DFT results

| compound | symmetry | system | functional | ionisation energy [eV] |
|---|---|---|---|---|
| BaAl₂S₄ | P4/nbm, #125 | (100) facet, d_slab = 3.8 Å | DFT (r2SCAN) | 6.07 |
| HgGeSe | Pmn2₁, #31 | (110) facet, d_slab = 13.3 Å | hybrid DFT (HSE06) | 4.84 |
| CsLiCd₃O₄ | Cm, #8 | (010) facet, d_slab = 7.5 Å | PBEsol+D3(BJ) | 4.70 |
| BaAu₂GeTe₄ | I222, #23 | (010) facet, d_slab = 11.9 Å | optPBE-vdW | 5.54 |
| KNaZnSe2 | C2/c | (001) surface, 8.1 Å film | HSE12s | 5.23 |
| ZrTiSnS₆ | - | neutral Sn vacancy defect in a sheet, 36 atoms per supercell | DFT (LDA) | 6.46 |
| MgZnS₂ | Pnma, #62 | (010) facet, d_slab = 5.5 Å | DFT (r2SCAN) | 5.84 |
| BeCd₂O₃ | Cmc2₁, #36 | (110) facet, d_slab = 10.0 Å | hybrid DFT (HSE06) | 6.15 |
| Mg₂Cd₃S₄Te | R3m, #160 | (112̄0) facet, d_slab = 4.2 Å | HISS | 6.89 |
| NiSiSe | Pca21 | (010) surface, 11.4 Å film | DFT (PBEsol) | 5.05 |
| Cs3VO2S2 | Imm2 | (100) surface, 13.0 Å film | DFT (r2SCAN) | 4.26 |
| PbClBr | Pnma, #62 | (010) facet, d_slab = 9.1 Å | DFT (PBEsol) | 6.82 |